Computed values

Within r²SCAN, Hf2FeGa (space group P4/mmm) is found to have a shortest Hf–Fe bond length of 2.75 Å and a shortest Hf–Ga bond length of 2.87 Å.
Fr2Rh3O4 (space group Fmmm) was studied in r²SCAN, where its plasma energy equals 2.79 eV, its square root of the mean-square Fermi velocity equals 5.15 ×10⁵ m/s, its figure of merit ρ0λ equals 33.0 ×10⁻¹⁶ Ω m², its plasma frequency along the direction where it is lowest equals 0.03 eV, its maximum plasma energy ħω_p equals 3.43 eV and its ρλ product along the best axis equals 21.8 ×10⁻¹⁶ Ω m².
BiCuS3 (space group Pnma) was studied in r²SCAN, where its electron density-of-states effective mass equals 2.4 m_0, its electron effective density of states (Nc) at room temperature equals 9.5e+19 cm⁻³, its energy distance from the lowest conduction band to the next equals 0.00 eV, its hole effective mass mh* equals 0.21 m_0, its density-of-states mass md* for holes equals 0.22 m_0 and its effective density of states at the valence band edge at room temperature equals 2.6e+18 cm⁻³.
CaCu2In3 (space group Cmcm) was studied in r²SCAN, where its 3d orbital population per Cu atom (occupied states) equals 9.8, its band center ε_3d − EF of occupied Cu states equals -3.30 eV, its 5s orbital population per In atom (occupied states) equals 1.2, its band center ε_5s − EF of occupied In states equals -6.10 eV, its 5p orbital population per In atom (occupied states) equals 2.6 and its band center ε_5p − EF of occupied In states equals -3.11 eV.
Within r²SCAN, Zr3SnS (space group Pnma) is found to have a cell volume per atom of 20.8 Å3/atom.
The 121Sb Mössbauer effect in Ba2CdBiSb (space group Cmc21) was studied in r²SCAN+rVV10, where its Sb Mössbauer isomer shift with respect to InSb equals 0.73 mm/s, its Sb quadrupole coupling constant equals 8.34 mm/s, its principal EFG component Vzz at the Sb site equals -19.0 ×10²¹ V/m² and its Sb-site field-gradient asymmetry parameter equals 0.69.
Within r²SCAN, LaMgAl (space group P63/mmc) is found to have an imaginary part of the interband dielectric function at 0.5 eV of 27, an imaginary part of the interband dielectric function at 0.75 eV of 20, an imaginary part of the interband dielectric function at 1 eV of 17, an imaginary part of the interband dielectric function at 1.25 eV of 26, an imaginary part of the interband dielectric function at 1.5 eV of 41 and an imaginary part of the interband dielectric function at 2 eV of 30.
Hg2Cr2TiS6 (space group C2/m) was studied in r²SCAN+rVV10, where its magnetization M equals 0.00 μB/atom.
Within r²SCAN, HfO(SO4) (space group C2/c) is found to have a 5d orbital population per Hf atom (occupied states) of 1.7, a centroid of the occupied Hf 5d PDOS (E_VBM = 0) of -3.31 eV, a 3p orbital population per S atom (occupied states) of 1.2, a centroid of the occupied S 3p PDOS (E_VBM = 0) of -7.02 eV, a 2p orbital population per O atom (occupied states) of 4.9 and a centroid of the occupied O 2p PDOS (E_VBM = 0) of -3.10 eV.
Within r²SCAN, BaAgGe (space group Imm2) is found to have a L* value of 76, a colour parameter a* of 0.00, a colour coordinate b* of -2 and a CIE 1976 a,b chroma of 2.
Within r²SCAN, Ba2CaPt2 (space group Immm) (remark: elastically unstable) is found to have a crystal density of 7.56 g/cm³.
Within r²SCAN+U shifted to the HSE06 gap, Mn2FeV3(PO4)6 (space group P1) is found to have a long-wavelength refractive index of 1.89, an optical dielectric constant of 3.56, an index of refraction n for 589 nm light of 1.73, a birefringence in the long-wavelength limit of 0.033, a Δn(589 nm) of 0.393 and a lowest photon energy with direct absorption coefficient α_dir ≥ 1 μm⁻¹ of 1.83 eV.